Relaxed structures from a DFT study of Be on Si's site at the 30° Shockley partial in Si (Fd-3m)

They can include metastable forms and reference structures, such as a clean host or a free molecule. Learned potentials proposed many of the starting structures, and made any amorphous part.

The defect in the dipole's cell (BeSi575), relaxed in r2SCAN:
576
Lattice="20.5541 -18.8822 0.9265 19.5229 18.8822 -0.7957 0 0 15.3992" pbc="T T T"
Si 11.991 9.026 -0.316
Si 27.568 9.827 -0.265
Si 25.387 6.672 -0.169
Si 25.364 9.021 -0.182
Si 14.229 9.811 -0.207
Si 14.25 12.181 -0.191
Si 16.555 3.531 -0.081
Si 23.236 3.529 -0.062
Si 16.502 5.888 -0.15
Si 23.178 5.883 -0.119
Si 18.728 6.666 -0.12
Si 18.707 9.024 -0.14
Si 20.931 9.805 -0.135
Si 20.937 12.163 -0.11
Si 23.157 12.949 -0.135
Si 16.492 12.956 -0.126
Si 16.548 15.318 -0.057
Si 23.19 15.306 -0.071
Si 21.027 2.741 -0.039
Si 18.79 16.108 -0.029
Si 12.383 -0.41 0.141
Si 18.928 -0.396 0.086
Si 14.557 0.389 0.071
Si 21.137 0.387 0.069
Si 12.425 -2.777 0.265
Si 25.765 -2.749 0.265
Si 28.086 -6.669 0.411
Si 10.289 -6.033 0.433
Si 10.285 -3.725 0.434
Si 30.321 -5.851 0.516
Si 30.319 -3.466 0.458
Si 8.048 -6.724 0.553
Si 5.875 -2.773 0.666
Si 32.585 -2.719 0.818
Si 5.95 -0.393 0.843
Si 3.785 0.409 0.931
Si 39.508 -0.404 1.034
Si 37.299 0.402 1.075
Si 32.782 -0.372 1.232
Si 4.058 2.764 1.155
Si 6.328 3.529 1.239
Si 6.373 5.893 1.318
Si 33.097 3.606 1.423
Si 33.125 5.946 1.471
Si 8.624 6.644 1.519
Si 30.886 2.876 1.646
Si 28.698 6.726 1.615
Si 28.686 9.062 1.635
Si 10.875 9.834 1.583
Si 9.186 -0.623 1.715
Si 10.951 2.693 1.681
Si 13.137 5.878 1.682
Si 26.506 5.898 1.747
Si 15.355 9.031 1.733
Si 13.176 3.515 1.764
Si 26.55 3.544 1.804
Si 19.847 5.88 1.814
Si 15.368 6.668 1.759
Si 22.064 6.663 1.806
Si 22.039 9.017 1.788
Si 17.588 9.81 1.78
Si 24.255 9.8 1.752
Si 24.253 12.149 1.773
Si 17.601 12.171 1.803
Si 19.832 12.954 1.821
Si 17.687 2.744 1.867
Si 24.353 2.745 1.868
Si 19.904 3.525 1.876
Si 19.881 15.313 1.89
Si 22.107 16.107 1.875
Si 15.606 -0.399 2.044
Si 22.277 -0.4 1.995
Si 28.812 -0.385 1.981
Si 11.248 0.367 2.038
Si 17.814 0.392 2.01
Si 24.48 0.391 1.968
Si 17.936 -16.118 2.078
Si 20.169 -15.322 2.061
Si 20.229 -12.965 2.143
Si 20.183 -3.535 2.118
Si 15.73 -2.753 2.13
Si 22.401 -2.753 2.127
Si 15.814 -12.159 2.197
Si 22.461 -12.181 2.162
Si 15.819 -9.809 2.225
Si 22.482 -9.821 2.195
Si 18.035 -9.026 2.19
Si 24.716 -9.043 2.245
Si 18.016 -6.672 2.179
Si 24.708 -6.681 2.227
Si 13.572 -5.904 2.241
Si 20.234 -5.89 2.172
Si 13.531 -3.551 2.192
Si 26.903 -3.532 2.233
Si 11.388 -9.064 2.345
Si 26.939 -5.895 2.308
Si 9.169 -2.883 2.326
Si 29.127 -2.712 2.316
Si 30.873 0.617 2.265
Si 29.199 -9.856 2.405
Si 11.376 -6.726 2.369
Si 31.448 -6.668 2.47
Si 6.942 -5.954 2.498
Si 6.959 -3.616 2.543
Si 33.695 -5.907 2.655
Si 33.736 -3.542 2.724
Si 7.253 0.366 2.692
Si 36.003 -2.775 2.803
Si 2.698 -0.404 2.839
Si 0.5 0.401 2.884
Si 36.27 -0.419 3.009
Si 34.105 0.39 3.085
Si 7.474 2.706 3.148
Si 34.188 2.766 3.296
Si 32.025 6.717 3.419
Si 9.746 3.431 3.536
Si 29.792 3.717 3.549
Si 9.751 5.822 3.478
Si 29.786 6.027 3.547
Si 11.992 9.025 3.536
Si 11.988 6.645 3.58
Si 14.23 9.811 3.647
Si 27.582 9.816 3.587
Si 14.322 2.736 3.731
Si 27.655 2.769 3.731
Si 16.497 5.883 3.701
Si 23.186 5.882 3.731
Si 18.724 6.665 3.73
Si 25.396 6.675 3.681
Si 18.706 9.024 3.708
Si 25.369 9.026 3.668
Si 20.93 9.808 3.714
Si 14.25 12.18 3.667
Si 20.942 12.166 3.737
Si 16.492 12.953 3.732
Si 23.164 12.952 3.712
Si 21.034 2.742 3.812
Si 16.549 3.525 3.771
Si 23.242 3.528 3.791
Si 16.542 15.314 3.805
Si 23.211 15.31 3.773
Si 18.782 16.105 3.828
Si 18.965 -0.394 3.93
Si 25.531 -0.399 3.941
Si 21.171 0.389 3.919
Si 27.703 0.401 3.884
Si 21.26 -16.116 3.982
Si 16.871 -15.312 4.031
Si 23.506 -15.323 4.01
Si 19.063 -2.749 4.033
Si 12.232 -0.428 4.048
Si 14.447 0.386 3.953
Si 16.911 -12.956 4.104
Si 23.569 -12.963 4.09
Si 19.131 -12.172 4.078
Si 19.143 -9.815 4.111
Si 21.367 -9.033 4.117
Si 21.351 -6.676 4.106
Si 16.905 -5.89 4.105
Si 23.577 -5.898 4.137
Si 16.854 -3.538 4.055
Si 23.529 -3.542 4.076
Si 12.418 -2.773 4.122
Si 25.749 -2.747 4.12
Si 25.813 -12.189 4.159
Si 12.508 -9.833 4.241
Si 25.841 -9.822 4.183
Si 14.713 -9.028 4.161
Si 14.694 -6.679 4.154
Si 28.082 -9.043 4.302
Si 28.092 -6.664 4.258
Si 10.246 -5.913 4.29
Si 10.226 -3.552 4.297
Si 30.342 -3.455 4.299
Si 8.045 -6.721 4.407
Si 30.33 -5.844 4.355
Si 5.914 -2.79 4.508
Si 32.628 -2.736 4.647
Si 6.12 -0.428 4.627
Si 3.909 0.393 4.731
Si 30.935 0.614 4.721
Si 39.486 -0.408 4.934
Si 32.989 -0.403 4.991
Si 37.295 0.399 4.992
Si 4.073 2.756 4.994
Si 6.339 3.518 5.072
Si 33.13 3.615 5.246
Si 6.381 5.886 5.158
Si 33.138 5.952 5.32
Si 30.932 2.867 5.379
Si 8.628 6.643 5.364
Si 10.873 9.84 5.432
Si 10.922 2.679 5.545
Si 13.127 5.866 5.535
Si 28.701 6.724 5.513
Si 28.688 9.061 5.506
Si 13.16 3.499 5.618
Si 26.505 5.899 5.604
Si 15.362 6.658 5.609
Si 15.355 9.022 5.582
Si 22.038 9.017 5.637
Si 17.588 9.804 5.63
Si 24.253 9.798 5.602
Si 24.248 12.147 5.627
Si 29.003 -0.353 5.733
Si 17.691 2.746 5.715
Si 24.356 2.744 5.726
Si 19.908 3.527 5.725
Si 26.552 3.545 5.659
Si 19.849 5.882 5.663
Si 22.066 6.663 5.654
Si 17.608 12.164 5.653
Si 19.837 12.951 5.67
Si 19.889 15.31 5.735
Si 22.117 16.107 5.717
Si 17.84 0.394 5.837
Si 17.948 -16.116 5.941
Si 20.174 -15.317 5.924
Si 15.641 -0.399 5.853
Si 22.267 -0.4 5.876
Si 24.467 0.391 5.868
Si 20.232 -12.959 5.997
Si 15.824 -12.152 6.044
Si 22.462 -12.173 6.016
Si 22.486 -9.813 6.046
Si 18.039 -9.023 6.041
Si 18.017 -6.67 6.034
Si 20.234 -5.889 6.025
Si 13.537 -3.554 6.041
Si 20.183 -3.534 5.972
Si 15.736 -2.753 5.972
Si 22.4 -2.753 5.983
Si 11.091 0.348 5.987
Si 15.823 -9.804 6.077
Si 24.72 -9.034 6.096
Si 24.717 -6.67 6.076
Si 13.578 -5.907 6.084
Si 26.924 -3.511 6.076
Si 11.389 -9.066 6.172
Si 11.38 -6.729 6.17
Si 26.952 -5.88 6.153
Si 29.16 -2.69 6.15
Si 29.2 -9.856 6.253
Si 31.443 -6.659 6.322
Si 9.143 -2.872 6.303
Si 6.934 -5.955 6.352
Si 6.941 -3.618 6.421
Si 33.69 -5.902 6.512
Si 33.731 -3.535 6.589
Si 2.77 -0.405 6.645
Si 7.084 0.394 6.644
Si 35.992 -2.767 6.664
Si 0.577 0.4 6.705
Si 36.164 -0.402 6.905
Si 9.138 -0.619 6.955
Si 33.966 0.424 6.992
Si 7.442 2.723 7.017
Si 34.16 2.785 7.154
Si 9.743 5.827 7.331
Si 32.033 6.718 7.27
Si 9.729 3.439 7.391
Si 29.866 3.545 7.394
Si 29.835 5.907 7.391
Si 11.983 6.646 7.43
Si 11.99 9.026 7.383
Si 27.568 9.829 7.435
Si 25.39 6.67 7.534
Si 25.365 9.02 7.518
Si 14.231 9.806 7.494
Si 14.255 12.173 7.512
Si 14.334 2.736 7.577
Si 27.678 2.767 7.576
Si 16.554 3.532 7.619
Si 23.241 3.528 7.644
Si 16.501 5.888 7.551
Si 23.18 5.882 7.583
Si 18.727 6.667 7.58
Si 18.706 9.025 7.561
Si 20.93 9.806 7.566
Si 20.937 12.164 7.591
Si 16.497 12.95 7.577
Si 23.156 12.95 7.565
Si 16.554 15.309 7.647
Si 23.189 15.306 7.629
Si 27.903 0.425 7.698
Si 21.032 2.741 7.664
Si 18.796 16.106 7.674
Si 21.281 -16.115 7.83
Si 12.381 -0.41 7.841
Si 18.935 -0.395 7.795
Si 25.681 -0.39 7.767
Si 14.555 0.389 7.771
Si 21.147 0.388 7.785
Si 16.86 -15.315 7.886
Si 23.522 -15.323 7.855
Si 23.577 -12.963 7.935
Si 19.13 -12.171 7.931
Si 16.847 -3.533 7.907
Si 23.546 -3.531 7.924
Si 19.057 -2.748 7.885
Si 16.909 -12.957 7.956
Si 25.82 -12.194 8.004
Si 19.147 -9.813 7.962
Si 25.844 -9.824 8.031
Si 14.709 -9.03 8.012
Si 21.371 -9.029 7.968
Si 14.686 -6.68 8.007
Si 21.36 -6.671 7.955
Si 16.897 -5.888 7.957
Si 23.587 -5.89 7.985
Si 12.424 -2.777 7.965
Si 25.775 -2.744 7.97
Si 12.496 -9.817 8.093
Si 28.091 -6.66 8.108
Si 10.288 -6.032 8.132
Si 10.284 -3.724 8.133
Si 28.083 -9.042 8.15
Si 30.324 -5.834 8.209
Si 30.331 -3.44 8.157
Si 8.047 -6.722 8.252
Si 5.873 -2.772 8.367
Si 32.606 -2.718 8.511
Si 5.945 -0.391 8.542
Si 3.779 0.41 8.631
Si 39.548 -0.408 8.751
Si 37.358 0.397 8.799
Si 32.872 -0.379 8.925
Si 4.057 2.764 8.856
Si 6.327 3.529 8.939
Si 6.373 5.893 9.017
Si 33.121 3.61 9.124
Si 33.139 5.948 9.176
Si 8.623 6.645 9.218
Si 28.707 6.722 9.311
Si 28.689 9.059 9.33
Si 10.873 9.837 9.28
Si 9.182 -0.622 9.412
Si 10.949 2.693 9.379
Si 30.924 2.862 9.363
Si 13.136 5.878 9.381
Si 26.514 5.894 9.448
Si 15.355 9.03 9.435
Si 13.174 3.515 9.463
Si 26.572 3.541 9.511
Si 19.846 5.881 9.514
Si 15.367 6.667 9.459
Si 22.064 6.664 9.506
Si 22.039 9.017 9.488
Si 17.587 9.809 9.482
Si 24.255 9.8 9.451
Si 24.253 12.149 9.472
Si 17.602 12.169 9.507
Si 19.832 12.953 9.524
Si 17.686 2.745 9.567
Si 24.372 2.742 9.57
Si 19.905 3.526 9.575
Si 19.881 15.31 9.593
Si 22.107 16.107 9.578
Si 15.604 -0.398 9.745
Si 22.316 -0.395 9.704
Si 28.934 -0.35 9.718
Si 11.244 0.367 9.736
Si 17.811 0.392 9.71
Si 24.537 0.391 9.685
Si 17.955 -16.117 9.786
Si 20.181 -15.319 9.77
Si 20.236 -12.961 9.845
Si 20.19 -3.529 9.818
Si 15.73 -2.752 9.83
Si 22.411 -2.749 9.828
Si 15.824 -12.153 9.897
Si 22.466 -12.177 9.864
Si 15.825 -9.804 9.926
Si 22.487 -9.817 9.895
Si 18.04 -9.021 9.889
Si 24.72 -9.038 9.945
Si 18.021 -6.668 9.879
Si 24.715 -6.675 9.926
Si 13.572 -5.903 9.941
Si 20.24 -5.885 9.871
Si 13.53 -3.55 9.891
Si 26.925 -3.521 9.933
Si 11.389 -9.061 10.045
Si 26.947 -5.887 10.007
Si 9.168 -2.882 10.024
Si 29.151 -2.696 10.028
Si 31.025 0.616 10.021
Si 29.198 -9.856 10.104
Si 11.376 -6.723 10.068
Si 31.445 -6.663 10.168
Si 6.941 -5.954 10.197
Si 6.959 -3.616 10.242
Si 33.695 -5.911 10.352
Si 33.737 -3.548 10.421
Si 7.25 0.366 10.391
Si 36.006 -2.777 10.503
Si 2.709 -0.406 10.551
Si 0.516 0.398 10.601
Si 36.302 -0.427 10.721
Si 34.136 0.367 10.79
Si 7.473 2.705 10.847
Si 34.183 2.749 11.001
Si 32.03 6.725 11.117
Si 9.746 3.431 11.235
Si 9.751 5.822 11.177
Si 29.794 6.027 11.243
Si 11.99 9.027 11.233
Si 29.827 3.723 11.262
Si 11.987 6.646 11.279
Si 14.227 9.813 11.348
Si 27.583 9.813 11.284
Si 14.32 2.736 11.43
Si 27.686 2.773 11.44
Si 16.496 5.884 11.401
Si 23.189 5.882 11.428
Si 18.723 6.665 11.43
Si 25.399 6.674 11.378
Si 18.706 9.023 11.409
Si 25.37 9.025 11.366
Si 20.93 9.807 11.415
Si 14.245 12.184 11.369
Si 20.942 12.165 11.438
Si 16.488 12.954 11.435
Si 23.165 12.951 11.413
Si 21.038 2.743 11.509
Si 16.547 3.526 11.47
Si 23.248 3.527 11.487
Si 16.537 15.315 11.508
Si 23.212 15.309 11.474
Si 18.778 16.104 11.531
Si 18.968 -0.393 11.626
Si 21.177 0.39 11.61
Si 27.838 0.418 11.647
Si 21.266 -16.117 11.688
Si 16.865 -15.317 11.733
Si 23.51 -15.323 11.715
Si 19.065 -2.747 11.731
Si 12.229 -0.427 11.746
Si 25.626 -0.388 11.658
Si 14.443 0.387 11.651
Si 16.913 -12.96 11.805
Si 23.57 -12.964 11.792
Si 19.132 -12.171 11.779
Si 19.146 -9.812 11.811
Si 21.371 -9.03 11.817
Si 21.358 -6.67 11.805
Si 16.907 -5.888 11.805
Si 23.586 -5.891 11.836
Si 16.855 -3.535 11.754
Si 23.544 -3.531 11.774
Si 12.417 -2.773 11.822
Si 25.773 -2.742 11.824
Si 25.813 -12.191 11.859
Si 12.511 -9.828 11.94
Si 25.84 -9.824 11.883
Si 14.715 -9.023 11.86
Si 14.696 -6.675 11.854
Si 28.08 -9.048 12.002
Si 28.087 -6.671 11.958
Si 10.245 -5.912 11.99
Si 10.225 -3.551 11.997
Si 30.332 -3.472 12.014
Si 8.046 -6.723 12.104
Si 30.32 -5.853 12.058
Si 5.915 -2.791 12.209
Si 32.608 -2.742 12.329
Si 6.127 -0.429 12.331
Si 3.917 0.391 12.437
Be 30.82 0.656 12.493
Si 32.806 -0.397 12.558
Si 39.485 -0.41 12.648
Si 37.29 0.394 12.705
Si 4.077 2.755 12.696
Si 6.341 3.518 12.773
Si 33.066 3.589 12.928
Si 6.381 5.886 12.858
Si 33.126 5.928 13.014
Si 30.874 2.749 13.087
Si 8.628 6.642 13.064
Si 10.872 9.836 13.132
Si 10.923 2.68 13.245
Si 13.127 5.867 13.235
Si 28.702 6.725 13.207
Si 28.689 9.061 13.204
Si 13.16 3.5 13.318
Si 26.506 5.901 13.302
Si 15.361 6.66 13.31
Si 15.354 9.024 13.282
Si 22.038 9.016 13.335
Si 17.588 9.804 13.33
Si 24.254 9.798 13.3
Si 24.249 12.146 13.327
Si 17.69 2.746 13.412
Si 24.36 2.746 13.423
Si 19.907 3.527 13.421
Si 26.559 3.548 13.357
Si 19.849 5.882 13.36
Si 22.066 6.663 13.35
Si 17.606 12.165 13.353
Si 19.837 12.951 13.37
Si 19.888 15.31 13.435
Si 22.117 16.106 13.417
Si 15.639 -0.399 13.549
Si 17.837 0.394 13.53
Si 24.478 0.392 13.548
Si 17.941 -16.118 13.642
Si 20.17 -15.319 13.625
Si 22.271 -0.399 13.562
Si 29.126 -0.346 13.556
Si 20.229 -12.961 13.698
Si 15.812 -12.16 13.74
Si 22.46 -12.175 13.716
Si 22.484 -9.815 13.746
Si 18.036 -9.025 13.74
Si 18.016 -6.671 13.732
Si 20.235 -5.889 13.723
Si 13.537 -3.553 13.74
Si 20.184 -3.533 13.669
Si 15.735 -2.752 13.671
Si 22.403 -2.753 13.678
Si 11.092 0.348 13.687
Si 15.819 -9.809 13.775
Si 24.718 -9.038 13.796
Si 24.715 -6.675 13.776
Si 13.578 -5.906 13.783
Si 26.927 -3.523 13.78
Si 11.389 -9.064 13.87
Si 11.38 -6.728 13.869
Si 26.949 -5.888 13.855
Si 29.156 -2.692 13.87
Si 29.199 -9.858 13.953
Si 31.438 -6.665 14.021
Si 9.143 -2.872 14.003
Si 6.936 -5.957 14.052
Si 6.942 -3.621 14.121
Si 33.678 -5.892 14.209
Si 33.714 -3.517 14.286
Si 2.772 -0.407 14.349
Si 7.09 0.394 14.345
Si 35.974 -2.76 14.36
Si 0.577 0.398 14.409
Si 36.063 -0.39 14.57
Si 33.803 0.426 14.634
Si 9.142 -0.62 14.659
Si 7.446 2.723 14.718
Si 34.108 2.771 14.843
Si 9.744 5.827 15.032
Si 32.024 6.714 14.962
Si 9.731 3.44 15.092
Si 29.852 3.559 15.062
Si 29.823 5.911 15.095
Si 11.984 6.646 15.13
Si 14.335 2.736 15.276
Si 27.666 2.763 15.281
Si 27.843 0.41 15.371
Si 21.279 -16.116 15.528
Si 25.632 -0.396 15.466
Si 16.824 -15.326 15.575
Si 23.521 -15.324 15.554
Si 23.576 -12.965 15.635
Si 19.119 -12.178 15.628
Si 16.846 -3.535 15.605
Si 23.537 -3.537 15.622
Si 19.056 -2.749 15.582
Si 16.893 -12.966 15.653
Si 25.819 -12.196 15.704
Si 19.14 -9.819 15.661
Si 25.842 -9.828 15.731
Si 14.706 -9.032 15.71
Si 21.366 -9.034 15.667
Si 14.684 -6.681 15.706
Si 21.355 -6.676 15.654
Si 16.896 -5.889 15.656
Si 23.582 -5.896 15.685
Si 12.493 -9.821 15.79
Si 28.081 -9.048 15.851
